Calculated properties

Crystal & Symmetry & Case & Functional & Remark & Electron band mass [m_0] \\
\hline
tetragonal ScGaAl$_{2}$N$_{4}$ & P4/mmm & - & PBE & - & 0.23 \\
rhombohedral K$_{4}$Cl$_{3}$Br & R-3m & +3% (0001) biaxial strain, out-of-plane dimension fixed & PBEsol & - & 0.43 \\
monoclinic TiWO$_{5}$ & Cc & (100) plane strained biaxially by +0.8% & PBE & - & 1.42 \\
tetragonal Sr$_{2}$ZrTiO$_{6}$ & I4/m & under +5.4% shear between [100] and [001] & PBEsol & - & 0.70 \\
trigonal W$_{4}$S$_{5}$Se$_{3}$ & P3m1 & (0001) plane strained biaxially by -3% & LDA & - & 0.48 \\
hexagonal Ge$_{3}$Hf$_{3}$N$_{8}$ & P-6 & -3% (0001) biaxial strain, out-of-plane dimension fixed & TPSS & - & 0.32 \\
monoclinic Cd$_{5}$Pb$_{3}$Te$_{8}$ & Cm & lattice parameters set to Cd$_{5}$Hg$_{3}$Te$_{8}$ values & PBE & - & 0.34 \\
MgZn3O4 & Pmm2 & +1.6% uniaxial strain along [100] & LDA (VWN) & - & 0.19 \\
W2MoO9 & Cmmm & +0.75% biaxial strain in the (001) plane & PBE & doubtful: the gap is so narrow that the bands may be inverted & 0.24 \\
Mg2BVO6 & R3 & -4.5% uniaxial strain along [11-20] & PBEsol & doubtful & 3.16 \\
rhombohedral KLiNb$_{2}$O$_{6}$ & R32 & P = 16 GPa & PBEsol & - & 0.51 \\
monoclinic HfZr$_{2}$SiO$_{8}$ & C2/m & -3% strain along [100], no Poisson relaxation & MS2 & - & 0.68 \\